RhCl(CO)2 adsorbed on Rh(211) precovered with 5.6 Cl per nm² (1.07 nm² cell) was studied in rev-vdW-DF2 (remark: the layer rearranges into a higher form than its reference, and a lower one may exist), where its shortest bond between an Rh atom of the adsorbate and an Rh atom of the surface equals 2.67 angstrom, its shortest C–Rh bond length between adsorbate and surface equals 2.00 angstrom, its shortest Cl–Rh bond length between adsorbate and surface equals 2.46 angstrom, its longest intra-adsorbate Rh-C bond length equals 2.01 angstrom, its longest intra-adsorbate C-O bond length equals 1.17 angstrom and its r(Rh–Cl) within the adsorbate equals 2.53 angstrom.